Relaxed structures from a DFT study of these cases, among others:
- a bilayer of PtSSe (Se-Pt-S from the bottom) on ZrS2 in AbC AbC stacking; sites lettered from the bottom, anions in capitals, strained to a common lattice
- a bilayer of PtSSe (Se-Pt-S from the bottom) on ZrS2 in AbC BcA stacking; sites lettered from the bottom, anions in capitals, strained to a common lattice
- a bilayer of PtSSe (Se-Pt-S from the bottom) on ZrS2 midway between AbC AbC and AbC BcA stacking; sites lettered from the bottom, anions in capitals, strained to a common lattice
- a bilayer of PtSSe (Se-Pt-S from the bottom) on ZrS2 in AbC CaB stacking; sites lettered from the bottom, anions in capitals, strained to a common lattice
- a bilayer of PtSSe (Se-Pt-S from the bottom) on ZrS2 sliding from AbC AbC to AbC BcA stacking; sites lettered from the bottom, anions in capitals, strained to a common lattice
- a bilayer of PtSSe (Se-Pt-S from the bottom) on ZrS2 with its upper layer shifted 1/6 of the cell's long diagonal from AbC CaB stacking; sites lettered from the bottom, anions in capitals, strained to a common lattice
- a bilayer of PtSSe (Se-Pt-S from the bottom) on ZrS2 with its upper layer shifted 5/12 of the cell's long diagonal from AbC CaB stacking; sites lettered from the bottom, anions in capitals, strained to a common lattice
- a bilayer of PtSSe (Se-Pt-S from the bottom) on ZrS2 with its upper layer shifted 7/12 of the cell's long diagonal from AbC CaB stacking; sites lettered from the bottom, anions in capitals, strained to a common lattice

They can include metastable forms, forms that only their symmetry keeps from distorting, and reference structures, such as a clean host or a free molecule. Many lattices were held, and may come from another functional.

A free-standing sheet (2 S and 1 Zr atoms), relaxed in r2SCAN+rVV10:
3
Lattice="3.152 -1.8198 0 3.152 1.8198 0 0 0 17" pbc="T T F"
S 0 0 7.041
Zr 2.101 0 8.5
S 4.203 0 9.959

A free-standing sheet (1 Pt, 1 S and 1 Se atoms), relaxed in r2SCAN+rVV10:
3
Lattice="3.152 -1.8198 0 3.152 1.8198 0 0 0 17" pbc="T T F"
S 0 0 7.229
Pt 2.101 0 8.438
Se 4.203 0 9.77

A free-standing sheet (1 Pt, 3 S, 1 Se and 1 Zr atoms), relaxed in r2SCAN+rVV10:
6
Lattice="3.152 -1.8198 0 3.152 1.8198 0 0 0 23" pbc="T T F"
S 0 0 6.929
Zr 2.101 0 8.389
S 4.203 0 9.848
Se 4.203 0 13.529
Pt 0 0 14.861
S 2.101 0 16.071

A free-standing sheet (1 Pt, 3 S, 1 Se and 1 Zr atoms), relaxed in r2SCAN+rVV10 with the layers' lateral shift held:
6
Lattice="3.152 -1.8198 0 3.152 1.8198 0 0 0 23" pbc="T T F"
S 0 0 7.061
Zr 2.105 0 8.52
S 4.199 0 9.981
Se 5.256 0 13.397
Pt 1.049 0 14.729
S 3.151 0 15.939

A free-standing sheet (1 Pt, 3 S, 1 Se and 1 Zr atoms), relaxed in r2SCAN+rVV10:
6
Lattice="3.152 -1.8198 0 3.152 1.8198 0 0 0 23" pbc="T T F"
S 0 0 7.263
Zr 2.101 0 8.722
S 4.203 0 10.185
Se 0 0 13.197
Pt 2.101 0 14.524
S 4.203 0 15.736

A free-standing sheet (1 Pt, 3 S, 1 Se and 1 Zr atoms), relaxed in r2SCAN+rVV10 with the layers' lateral shift held:
6
Lattice="3.152 -1.8198 0 3.152 1.8198 0 0 0 23" pbc="T T F"
S 6.303 0 7.217
Zr 2.102 0 8.676
S 4.204 0 10.139
Se 0.523 0 13.242
Pt 2.628 0 14.571
S 4.729 0 15.782

A free-standing sheet (1 Pt, 3 S, 1 Se and 1 Zr atoms), relaxed in r2SCAN+rVV10 with the layers' lateral shift held:
6
Lattice="3.152 -1.8198 0 3.152 1.8198 0 0 0 23" pbc="T T F"
S 6.302 0 7.174
Zr 2.104 0 8.633
S 4.202 0 10.094
Se 1.05 0 13.285
Pt 3.153 0 14.615
S 5.253 0 15.826

A free-standing sheet (1 Pt, 3 S, 1 Se and 1 Zr atoms), relaxed in r2SCAN+rVV10 with the layers' lateral shift held:
6
Lattice="3.152 -1.8198 0 3.152 1.8198 0 0 0 23" pbc="T T F"
S 6.303 0 7.176
Zr 2.105 0 8.635
S 4.201 0 10.096
Se 1.576 0 13.283
Pt 3.678 0 14.614
S 5.778 0 15.824

A free-standing sheet (1 Pt, 3 S, 1 Se and 1 Zr atoms), relaxed in r2SCAN+rVV10:
6
Lattice="3.152 -1.8198 0 3.152 1.8198 0 0 0 23" pbc="T T F"
S 0 0 7.195
Zr 2.101 0 8.654
S 4.203 0 10.115
Se 2.101 0 13.263
Pt 4.203 0 14.594
S 0 0 15.804

A free-standing sheet (1 Pt, 3 S, 1 Se and 1 Zr atoms), relaxed in r2SCAN+rVV10 with the layers' lateral shift held:
6
Lattice="3.152 -1.8198 0 3.152 1.8198 0 0 0 23" pbc="T T F"
S 0.001 0 7.052
Zr 2.096 0 8.511
S 4.207 0 9.971
Se 3.15 0 13.407
Pt 5.254 0 14.738
S 1.052 0 15.948

A free-standing sheet (1 Pt, 1 S and 1 Se atoms), relaxed in rev-vdW-DF2:
3
Lattice="3.1549 -1.8215 0 3.1549 1.8215 0 0 0 17" pbc="T T F"
S 0 0 7.216
Pt 2.103 0 8.434
Se 4.206 0 9.784

A free-standing sheet (1 Pt, 3 S, 1 Se and 1 Zr atoms), relaxed in rev-vdW-DF2:
6
Lattice="3.1549 -1.8215 0 3.1549 1.8215 0 0 0 23" pbc="T T F"
S 0 0 6.964
Zr 2.103 0 8.428
S 4.206 0 9.894
Se 4.206 0 13.467
Pt 0 0 14.818
S 2.103 0 16.036

A free-standing sheet (1 Pt, 3 S, 1 Se and 1 Zr atoms), relaxed in rev-vdW-DF2 with the layers' lateral shift held:
6
Lattice="3.1549 -1.8215 0 3.1549 1.8215 0 0 0 23" pbc="T T F"
S 0 0 7.093
Zr 2.108 0 8.558
S 4.202 0 10.025
Se 5.261 0 13.338
Pt 1.05 0 14.687
S 3.154 0 15.906

A free-standing sheet (1 Pt, 3 S, 1 Se and 1 Zr atoms), relaxed in rev-vdW-DF2:
6
Lattice="3.1549 -1.8215 0 3.1549 1.8215 0 0 0 23" pbc="T T F"
S 0 0 7.302
Zr 2.103 0 8.765
S 4.206 0 10.238
Se 0 0 13.131
Pt 2.103 0 14.474
S 4.206 0 15.696

A free-standing sheet (1 Pt, 3 S, 1 Se and 1 Zr atoms), relaxed in rev-vdW-DF2 with the layers' lateral shift held:
6
Lattice="3.1549 -1.8215 0 3.1549 1.8215 0 0 0 23" pbc="T T F"
S 6.308 0 7.255
Zr 2.104 0 8.718
S 4.208 0 10.19
Se 0.524 0 13.177
Pt 2.631 0 14.523
S 4.733 0 15.744

A free-standing sheet (1 Pt, 3 S, 1 Se and 1 Zr atoms), relaxed in rev-vdW-DF2 with the layers' lateral shift held:
6
Lattice="3.1549 -1.8215 0 3.1549 1.8215 0 0 0 23" pbc="T T F"
S 6.307 0 7.204
Zr 2.108 0 8.668
S 4.205 0 10.137
Se 1.051 0 13.227
Pt 3.156 0 14.576
S 5.258 0 15.795

A free-standing sheet (1 Pt, 3 S, 1 Se and 1 Zr atoms), relaxed in rev-vdW-DF2 with the layers' lateral shift held:
6
Lattice="3.1549 -1.8215 0 3.1549 1.8215 0 0 0 23" pbc="T T F"
S 6.307 0 7.202
Zr 2.109 0 8.666
S 4.204 0 10.134
Se 1.578 0 13.229
Pt 3.681 0 14.579
S 5.783 0 15.797

A free-standing sheet (1 Pt, 3 S, 1 Se and 1 Zr atoms), relaxed in rev-vdW-DF2:
6
Lattice="3.1549 -1.8215 0 3.1549 1.8215 0 0 0 23" pbc="T T F"
S 0 0 7.216
Zr 2.103 0 8.68
S 4.206 0 10.148
Se 2.103 0 13.215
Pt 4.206 0 14.565
S 0 0 15.783

A free-standing sheet (1 Pt, 3 S, 1 Se and 1 Zr atoms), relaxed in rev-vdW-DF2 with the layers' lateral shift held:
6
Lattice="3.1549 -1.8215 0 3.1549 1.8215 0 0 0 23" pbc="T T F"
S 0.002 0 7.079
Zr 2.096 0 8.544
S 4.212 0 10.011
Se 3.153 0 13.351
Pt 5.259 0 14.702
S 1.053 0 15.92

A free-standing sheet (1 Pt, 1 S and 1 Se atoms), relaxed in optB86b-vdW:
3
Lattice="3.1516 -1.8196 0 3.1516 1.8196 0 0 0 17" pbc="T T F"
S 0 0 7.215
Pt 2.101 0 8.434
Se 4.202 0 9.785

A free-standing sheet (1 Pt, 3 S, 1 Se and 1 Zr atoms), relaxed in optB86b-vdW:
6
Lattice="3.1516 -1.8196 0 3.1516 1.8196 0 0 0 23" pbc="T T F"
S 0 0 6.961
Zr 2.101 0 8.427
S 4.202 0 9.894
Se 4.202 0 13.467
Pt 0 0 14.819
S 2.101 0 16.039

A free-standing sheet (1 Pt, 3 S, 1 Se and 1 Zr atoms), relaxed in optB86b-vdW with the layers' lateral shift held:
6
Lattice="3.1516 -1.8196 0 3.1516 1.8196 0 0 0 23" pbc="T T F"
S 0 0 7.089
Zr 2.105 0 8.555
S 4.198 0 10.024
Se 5.256 0 13.339
Pt 1.049 0 14.69
S 3.151 0 15.91

A free-standing sheet (1 Pt, 3 S, 1 Se and 1 Zr atoms), relaxed in optB86b-vdW:
6
Lattice="3.1516 -1.8196 0 3.1516 1.8196 0 0 0 23" pbc="T T F"
S 0 0 7.295
Zr 2.101 0 8.76
S 4.202 0 10.235
Se 0 0 13.135
Pt 2.101 0 14.48
S 4.202 0 15.702

A free-standing sheet (1 Pt, 3 S, 1 Se and 1 Zr atoms), relaxed in optB86b-vdW with the layers' lateral shift held:
6
Lattice="3.1516 -1.8196 0 3.1516 1.8196 0 0 0 23" pbc="T T F"
S 6.301 0 7.249
Zr 2.102 0 8.714
S 4.203 0 10.186
Se 0.523 0 13.18
Pt 2.628 0 14.528
S 4.728 0 15.749

A free-standing sheet (1 Pt, 3 S, 1 Se and 1 Zr atoms), relaxed in optB86b-vdW with the layers' lateral shift held:
6
Lattice="3.1516 -1.8196 0 3.1516 1.8196 0 0 0 23" pbc="T T F"
S 6.3 0 7.199
Zr 2.106 0 8.664
S 4.2 0 10.134
Se 1.05 0 13.23
Pt 3.153 0 14.58
S 5.252 0 15.8

A free-standing sheet (1 Pt, 3 S, 1 Se and 1 Zr atoms), relaxed in optB86b-vdW with the layers' lateral shift held:
6
Lattice="3.1516 -1.8196 0 3.1516 1.8196 0 0 0 23" pbc="T T F"
S 6.301 0 7.197
Zr 2.106 0 8.663
S 4.199 0 10.133
Se 1.576 0 13.231
Pt 3.677 0 14.582
S 5.777 0 15.802

A free-standing sheet (1 Pt, 3 S, 1 Se and 1 Zr atoms), relaxed in optB86b-vdW:
6
Lattice="3.1516 -1.8196 0 3.1516 1.8196 0 0 0 23" pbc="T T F"
S 0 0 7.211
Zr 2.101 0 8.677
S 4.202 0 10.147
Se 2.101 0 13.216
Pt 4.202 0 14.568
S 0 0 15.788

A free-standing sheet (1 Pt, 3 S, 1 Se and 1 Zr atoms), relaxed in optB86b-vdW with the layers' lateral shift held:
6
Lattice="3.1516 -1.8196 0 3.1516 1.8196 0 0 0 23" pbc="T T F"
S 0.002 0 7.075
Zr 2.094 0 8.541
S 4.208 0 10.01
Se 3.149 0 13.352
Pt 5.254 0 14.704
S 1.052 0 15.924

A free-standing sheet (2 S and 1 Zr atoms), relaxed in LDA:
3
Lattice="3.1189 -1.8007 0 3.1189 1.8007 0 0 0 17" pbc="T T F"
S 0 0 7.053
Zr 2.079 0 8.5
S 4.159 0 9.947

A free-standing sheet (1 Pt, 3 S, 1 Se and 1 Zr atoms), relaxed in LDA:
6
Lattice="3.1189 -1.8007 0 3.1189 1.8007 0 0 0 23" pbc="T T F"
S 0 0 7.059
Zr 2.079 0 8.507
S 4.159 0 9.958
Se 4.159 0 13.429
Pt 0 0 14.753
S 2.079 0 15.94

A free-standing sheet (1 Pt, 3 S, 1 Se and 1 Zr atoms), relaxed in LDA with the layers' lateral shift held:
6
Lattice="3.1189 -1.8007 0 3.1189 1.8007 0 0 0 23" pbc="T T F"
S 6.236 0 7.197
Zr 2.084 0 8.644
S 4.156 0 10.097
Se 5.2 0 13.291
Pt 1.038 0 14.614
S 3.119 0 15.802

A free-standing sheet (1 Pt, 3 S, 1 Se and 1 Zr atoms), relaxed in LDA:
6
Lattice="3.1189 -1.8007 0 3.1189 1.8007 0 0 0 23" pbc="T T F"
S 0 0 7.433
Zr 2.079 0 8.879
S 4.159 0 10.342
Se 0 0 13.055
Pt 2.079 0 14.373
S 4.159 0 15.563

A free-standing sheet (1 Pt, 3 S, 1 Se and 1 Zr atoms), relaxed in LDA with the layers' lateral shift held:
6
Lattice="3.1189 -1.8007 0 3.1189 1.8007 0 0 0 23" pbc="T T F"
S 6.235 0 7.381
Zr 2.083 0 8.827
S 4.158 0 10.287
Se 0.518 0 13.107
Pt 2.601 0 14.427
S 4.678 0 15.617

A free-standing sheet (1 Pt, 3 S, 1 Se and 1 Zr atoms), relaxed in LDA with the layers' lateral shift held:
6
Lattice="3.1189 -1.8007 0 3.1189 1.8007 0 0 0 23" pbc="T T F"
S 6.233 0 7.319
Zr 2.086 0 8.765
S 4.156 0 10.222
Se 1.039 0 13.168
Pt 3.12 0 14.492
S 5.198 0 15.68

A free-standing sheet (1 Pt, 3 S, 1 Se and 1 Zr atoms), relaxed in LDA with the layers' lateral shift held:
6
Lattice="3.1189 -1.8007 0 3.1189 1.8007 0 0 0 23" pbc="T T F"
S 6.234 0 7.31
Zr 2.087 0 8.757
S 4.155 0 10.211
Se 1.56 0 13.177
Pt 3.639 0 14.502
S 5.717 0 15.689

A free-standing sheet (1 Pt, 3 S, 1 Se and 1 Zr atoms), relaxed in LDA:
6
Lattice="3.1189 -1.8007 0 3.1189 1.8007 0 0 0 23" pbc="T T F"
S 0 0 7.325
Zr 2.079 0 8.771
S 4.159 0 10.226
Se 2.079 0 13.162
Pt 4.159 0 14.487
S 0 0 15.674

A free-standing sheet (1 Pt, 3 S, 1 Se and 1 Zr atoms), relaxed in LDA with the layers' lateral shift held:
6
Lattice="3.1189 -1.8007 0 3.1189 1.8007 0 0 0 23" pbc="T T F"
S 0.004 0 7.181
Zr 2.071 0 8.628
S 4.163 0 10.081
Se 3.117 0 13.306
Pt 5.199 0 14.631
S 1.04 0 15.818

A free-standing sheet (1 Pt, 3 S, 1 Se and 1 Zr atoms), relaxed in r2SCAN+rVV10 with the layers' lateral shift held:
6
Lattice="3.152 -1.8198 0 3.152 1.8198 0 0 0 23" pbc="T T F"
S 3.151 1.819 7.124
Zr 2.104 -0.003 8.583
S 4.202 0.004 10.044
Se 1.05 0.452 13.335
Pt 3.153 0.456 14.666
S 5.253 0.456 15.876
